LAK on r2SCAN geometries run on amorphous ternary oxide containing gallium and zinc in a mole ratio of 2 to 1, Zn atom (bonded to 4 O; 3.27 Å from the defect) at interstitial H (charge -1; as a hydroxyl; nearest metals Zn at 2.3 Å, Ga at 2.4 Å, Zn at 2.9 Å, Ga at 2.9 Å and Ga at 3.1 Å) (remark: such values missed their lab check; a learned potential made the glass; metals trap two of the electrons; includes a lasting rearrangement of the glass) finished: ⁶⁷Zn NQCC (C_Q) = -11.4 MHz
HSE06 on r2SCAN geometries run on amorphous ternary oxide containing indium and zinc in a mole ratio of 1 to 2, Zn atom (bonded to 5 O; to 4 O without the defect; 3.86 Å from the defect) at an O vacancy holding two H (charge 0; as two H on metals; the missing O was bonded to 2 In and 1 Zn; nearest metals Zn at 1.8 Å, In at 1.9 Å, In at 2.4 Å, In at 3.1 Å and Zn at 3.6 Å) (remark: such values missed their lab check; a learned potential made the glass) finished: ⁶⁷Zn NQCC (C_Q) = -20.4 MHz
LAK on r2SCAN geometries run on In-Ga-Zn oxide (amorphous, 1:3:6 metal atomic ratio), Zn atom (bonded to 4 O; to 5 O without the defect; 3.57 Å from the defect) at interstitial H (charge -1; as a hydroxyl; nearest metals Zn at 2.2 Å, Zn at 2.4 Å, Ga at 2.4 Å, Zn at 2.7 Å and Zn at 2.8 Å) (remark: such values missed their lab check; a learned potential made the glass; metals trap two of the electrons, and in HSE06 such forms are almost never as stable as charge +1; includes a lasting rearrangement of the glass) finished: ⁶⁷Zn NQCC (C_Q) = 38.6 MHz
HSE06 on r2SCAN geometries run on amorphous ternary oxide containing gallium and zinc in a mole ratio of 1 to 5, Zn atom (bonded to 4 O; 3.26 Å from the defect) at an O vacancy holding one H (charge +1; as H on metal; the missing O was bonded to 5 Zn; nearest metals Zn at 1.9 Å, Zn at 2.3 Å, Zn at 2.3 Å, Zn at 2.4 Å and Zn at 2.7 Å) (remark: such values missed their lab check; a learned potential made the glass) finished: ⁶⁷Zn NQCC (C_Q) = 30.0 MHz
LAK on r2SCAN geometries run on amorphous Ga-Zn oxide (Ga:Zn = 1:2), Zn atom (bonded to 4 O; 3.84 Å from the defect) (the higher in coupling of 2 such) at an O vacancy (charge 0; the missing O was bonded to 4 Zn; nearest metals Zn at 1.5 Å, Zn at 1.6 Å, Zn at 1.9 Å, Zn at 2.2 Å and Zn at 3.1 Å) (remark: such values missed their lab check; a learned potential made the glass) finished: ⁶⁷Zn NQCC (C_Q) = 29.4 MHz
LAK on r2SCAN geometries run on In-Ga-Zn oxide (amorphous, 1:1:2 metal atomic ratio), Zn atom (neighbours O at 1.99, 1.99 and 2.02 Å; H at 1.66 Å; nearest metal Zn at 2.66 Å; 1.66 Å from the defect) at an O vacancy holding one H (charge -1; as H on metal; the missing O was bonded to 2 Ga and 1 Zn; nearest metals Ga at 1.5 Å, Ga at 1.7 Å, Zn at 2.1 Å, Zn at 3.2 Å and Zn at 3.4 Å) (remark: such values missed their lab check; a learned potential made the glass; metals trap two of the electrons, and in HSE06 such forms are almost never as stable as charge +1) finished: ⁶⁷Zn NQCC (C_Q) = 20.4 MHz, electric-field-gradient (EFG) asymmetry η = 0.83
HSE06 on r2SCAN geometries run on In-Ga-Zn oxide (amorphous, 1:3:2 metal atomic ratio), Zn atom (bonded to 4 O; 2.91 Å from the defect) at an O vacancy with one H 3.6 Å away (charge -1; as H on metal; the missing O was bonded to 1 Ga and 3 Zn; the metals nearest to the vacant site are Zn at 1.2 Å, Ga at 1.6 Å, Zn at 2.4 Å, Ga at 3.0 Å and Ga at 3.5 Å) (remark: such values missed their lab check; a learned potential made the glass; metals trap two of the electrons, and in HSE06 such forms are almost never as stable as charge +1) finished: ⁶⁷Zn NQCC (C_Q) = 48.2 MHz
r²SCAN run on amorphous In-Ga-Zn oxide (In:Ga:Zn = 10:1:1), Zn atom (bonded to 4 O; to 5 O without the defect; 2.93 Å from the defect) at an O vacancy (charge +2; the missing O was bonded to 2 In and 1 Ga; nearest metals Ga at 1.3 Å, In at 2.4 Å, In at 2.5 Å, Zn at 2.9 Å and In at 3.3 Å) (remark: such values missed their lab check; a learned potential made the glass; includes a lasting rearrangement of the glass) finished: ⁶⁷Zn NQCC (C_Q) = 15.3 MHz, electric-field-gradient (EFG) asymmetry η = 0.65
r²SCAN run on In-Ga-Zn oxide (amorphous, 2:1:2 metal atomic ratio), Zn atom (bonded to 4 O; 3.48 Å from the defect) at interstitial H (charge -1; as H on metal; nearest metals Zn at 1.6 Å, In at 1.9 Å, Ga at 3.4 Å, Zn at 3.5 Å and Zn at 3.5 Å) (remark: such values missed their lab check; a learned potential made the glass; usually not the lowest form at this charge) finished: ⁶⁷Zn NQCC (C_Q) = 18.6 MHz, electric-field-gradient (EFG) asymmetry η = 0.58
r²SCAN run on In-Ga-Zn oxide (amorphous, 1:1:4 metal atomic ratio), Zn atom (bonded to 4 O; 3.80 Å from the defect) at an O vacancy holding one H (charge +1; as H on metal; the missing O was bonded to 1 In, 1 Ga and 2 Zn; nearest metals Ga at 1.8 Å, Zn at 2.0 Å, In at 2.5 Å, Zn at 2.6 Å and Ga at 3.2 Å) (remark: such values missed their lab check; a learned potential made the glass; the sign means little, as η is near 1) finished: ⁶⁷Zn NQCC (C_Q) = 15.0 MHz, electric-field-gradient (EFG) asymmetry η = 0.93
LAK on r2SCAN geometries run on amorphous ternary oxide containing indium and zinc in a mole ratio of 1 to 5, Zn atom (bonded to 4 O at 1.97 to 2.00 Å), defect-free, quenched sample 3 (remark: such values missed their lab check; a learned potential made the glass) finished: ⁶⁷Zn NQCC (C_Q) = 5.0 MHz
LAK on r2SCAN geometries run on amorphous In-Zn oxide (In:Zn = 1:3), Zn atom (bonded to 3 O; 3.94 Å from the defect) at an O vacancy holding one H (charge +1; as H on metal; the missing O was bonded to 1 In and 3 Zn; nearest metals Zn at 1.8 Å, In at 2.1 Å, Zn at 2.5 Å, Zn at 2.6 Å and Zn at 2.9 Å) (remark: such values missed their lab check; a learned potential made the glass) finished: ⁶⁷Zn NQCC (C_Q) = 48.2 MHz
r2SCAN with semicore states run on In-Ga-Zn oxide (amorphous, 1:2:1 metal atomic ratio), Zn atom (bonded to 4 O at 1.89 to 2.11 Å), defect-free, quenched sample 7 (remark: such values missed their lab check; a learned potential made the glass; the sign means little, as η is near 1) finished: ⁶⁷Zn NQCC (C_Q) = 24.3 MHz
r²SCAN run on In-Ga-Zn oxide (amorphous, 5:1:3 metal atomic ratio), Zn atom (bonded to 4 O; 2.86 Å from the defect) at an O vacancy (charge +2; the missing O was bonded to 2 In and 2 Zn; nearest metals In at 2.1 Å, Zn at 2.4 Å, In at 2.5 Å, Zn at 2.7 Å and Zn at 2.9 Å) (remark: such values missed their lab check; a learned potential made the glass; includes a lasting rearrangement of the glass) finished: ⁶⁷Zn NQCC (C_Q) = 15.4 MHz, electric-field-gradient (EFG) asymmetry η = 0.23
HSE06 on r2SCAN geometries run on amorphous In-Zn oxide (In:Zn = 2:1), Zn atom (bonded to 4 O; 3.32 Å from the defect) at an O vacancy (charge +2; the missing O was bonded to 3 In; nearest metals In at 2.0 Å, In at 2.3 Å, Zn at 3.3 Å, In at 3.3 Å and In at 3.6 Å) (remark: such values missed their lab check; a learned potential made the glass; the structure isn't a minimum in HSE06; includes a lasting rearrangement of the glass) finished: ⁶⁷Zn NQCC (C_Q) = -17.5 MHz
r²SCAN run on amorphous ternary oxide containing indium and zinc in a mole ratio of 1 to 1, Zn atom (bonded to 4 O; 3.68 Å from the defect) at an O vacancy (charge 0; the missing O was bonded to 1 In and 2 Zn; nearest metals Zn at 1.4 Å, Zn at 1.7 Å, In at 1.9 Å, Zn at 3.4 Å and Zn at 3.5 Å) (remark: such values missed their lab check; a learned potential made the glass; the sign means little, as η is near 1) finished: ⁶⁷Zn NQCC (C_Q) = 21.3 MHz, electric-field-gradient (EFG) asymmetry η = 0.95
HSE06 on r2SCAN geometries run on In-Ga-Zn oxide (amorphous, 1:4:1 metal atomic ratio), Zn atom (bonded to 4 O; 2.44 Å from the defect) at interstitial H (charge -1; as a hydroxyl; nearest metals Zn at 2.4 Å, Ga at 2.5 Å, In at 2.6 Å, Zn at 2.7 Å and Zn at 2.7 Å) (remark: such values missed their lab check; a learned potential made the glass; it may ionize in a larger cell; metals trap two of the electrons, and in HSE06 such forms are almost never as stable as charge +1) finished: ⁶⁷Zn NQCC (C_Q) = -45.6 MHz
LAK on r2SCAN geometries run on amorphous In-Ga-Zn oxide (In:Ga:Zn = 2:1:3), Zn atom (bonded to 4 O; 3.66 Å from the defect) at an O vacancy holding one H (charge +1; as H on metal; the missing O was bonded to 3 In and 1 Zn; nearest metals In at 2.0 Å, Zn at 2.3 Å, In at 2.4 Å, In at 2.5 Å and Zn at 2.8 Å) (remark: such values missed their lab check; a learned potential made the glass) finished: ⁶⁷Zn NQCC (C_Q) = -18.1 MHz
LAK on r2SCAN geometries run on In-Ga-Zn oxide (amorphous, 4:2:3 metal atomic ratio), Zn atom (bonded to 4 O; 2.98 Å from the defect) at an O vacancy holding one H (charge -1; as H on metal; the missing O was bonded to 1 In, 1 Ga and 1 Zn; nearest metals Ga at 1.8 Å, Zn at 2.5 Å, In at 2.6 Å, Zn at 3.0 Å and In at 3.5 Å) (remark: such values missed their lab check; a learned potential made the glass; it may ionize in a larger cell; metals trap two of the electrons, and in HSE06 such forms are almost never as stable as charge +1) finished: ⁶⁷Zn NQCC (C_Q) = 54.8 MHz
LAK on r2SCAN geometries run on In-Ga-Zn oxide (amorphous, 3:1:1 metal atomic ratio), Zn atom (bonded to 5 O; to 4 O without the defect; 3.68 Å from the defect) at an O vacancy with one H 3.6 Å away (charge -1; as H on metal; the missing O was bonded to 2 In and 1 Zn; the metals nearest to the vacant site are In at 1.6 Å, In at 2.1 Å, In at 2.2 Å, Zn at 2.6 Å and Zn at 3.1 Å) (remark: such values missed their lab check; a learned potential made the glass; it may ionize in a larger cell; metals trap two of the electrons, and in HSE06 such forms are almost never as stable as charge +1) finished: ⁶⁷Zn NQCC (C_Q) = -15.7 MHz
HSE06 on r2SCAN geometries run on amorphous ternary oxide containing gallium and zinc in a mole ratio of 1 to 1, Zn atom (bonded to 3 O; to 4 O without the defect; 2.44 Å from the defect) at an O vacancy (charge +2; the missing O was bonded to 4 Zn; nearest metals Zn at 1.8 Å, Zn at 2.1 Å, Zn at 2.4 Å, Zn at 2.5 Å and Ga at 3.0 Å) (remark: such values missed their lab check; a learned potential made the glass) finished: ⁶⁷Zn NQCC (C_Q) = 45.1 MHz
LAK on r2SCAN geometries run on amorphous InGaZnO4 of low density (4.75 g/cm³), Zn atom (bonded to 4 O; 3.68 Å from the defect) at an O vacancy (charge +2; the missing O was bonded to 2 Ga and 2 Zn; nearest metals Ga at 1.7 Å, Zn at 2.1 Å, Ga at 2.5 Å, Zn at 2.7 Å and Ga at 3.1 Å) (remark: such values missed their lab check; a learned potential made the glass; includes a lasting rearrangement of the glass; the sign means little, as η is near 1) finished: ⁶⁷Zn NQCC (C_Q) = 16.0 MHz
r²SCAN run on amorphous In-Ga-Zn oxide (In:Ga:Zn = 5:1:6), Zn atom (bonded to 4 O; 3.95 Å from the defect) at interstitial H (charge -1; as H on metal; nearest metals Zn at 1.6 Å, Zn at 1.7 Å, In at 3.1 Å, In at 3.4 Å and Zn at 3.4 Å) (remark: such values missed their lab check; a learned potential made the glass; usually not the lowest form at this charge; includes a lasting rearrangement of the glass) finished: ⁶⁷Zn NQCC (C_Q) = -22.4 MHz, electric-field-gradient (EFG) asymmetry η = 0.88
LAK on r2SCAN geometries run on amorphous Ga-Zn oxide (Ga:Zn = 5:1), Zn atom (bonded to 4 O; 3.50 Å from the defect) at interstitial H (charge -1; as a hydroxyl; nearest metals Ga at 2.3 Å, Ga at 2.3 Å, Zn at 3.0 Å, Ga at 3.0 Å and Ga at 3.1 Å) (remark: such values missed their lab check; a learned potential made the glass; the structure isn't a minimum in HSE06; metals trap two of the electrons) finished: ⁶⁷Zn NQCC (C_Q) = 40.1 MHz
r²SCAN run on In-Ga-Zn oxide (amorphous, 2:1:1 metal atomic ratio), Zn atom (bonded to 4 O; 3.34 Å from the defect) at an O vacancy (charge 0; the missing O was bonded to 1 In and 2 Ga; nearest metals Ga at 1.1 Å, Ga at 1.7 Å, In at 2.6 Å, In at 3.0 Å and Zn at 3.3 Å) (remark: such values missed their lab check; a learned potential made the glass) finished: ⁶⁷Zn NQCC (C_Q) = -17.9 MHz, electric-field-gradient (EFG) asymmetry η = 0.85